Simulation summary

rock-salt magnesium monoxide, +0.75% uniaxial strain along [110] / PW91 / hole effective mass (harmonic mean over directions) 0.857 m_e / strain energy 0.518 meV/atom / uniaxial stress (+ tensile, − compressive) 2.195 GPa
InAlP2 (P-4m2), -0.5% uniaxial strain along [001] / PBEsol / lowest zone-center optical phonon frequency (negative if imaginary) 96.19 1/cm / ε∞ (isotropic average) 9.538
As4OSe4Te (#8) / HSE06 (remark: doubtful: the step to a band edge, which was taken from another method's bands, may not hold here) / calculated bandgap 0.00 eV
Hf2Sn2S7Se (#8), +1% biaxial strain in the (001) plane / HSE06@PBE / calculated bandgap 1.00 eV
hafnium titanium vanadium nitride Hf2Ti3VN6 (#8), +1% uniaxial strain along [001] / PBEsol / lattice parameter a 13.28 Å / lattice parameter b 3.037 Å / lattice parameter c 6.138 Å / volumetric mass density 8.767 g/cc / mean nearest-neighbour distance 2.085 Å / distance from hafnium to the closest atom in its first coordination shell 2.093 Å
hafnium titanium tantalum nitride Hf2Ti3TaN6 (#8) / PBEsol / formation energy per atom -1.76 eV/atom
AlB2Sb3 (#63) / LDA (remark: doubtful: it includes the strain energy of another functional's geometry) / formation energy per atom 0.81 eV/atom
4H-carborundum, -2.4% uniaxial strain along [0001] / GW (G0W0@PBEsol) / calculated Eg^dir 4.321 eV; vs experiment: unstrained SiC (3C, F-43m): smallest direct gap 6.0 eV (298 K)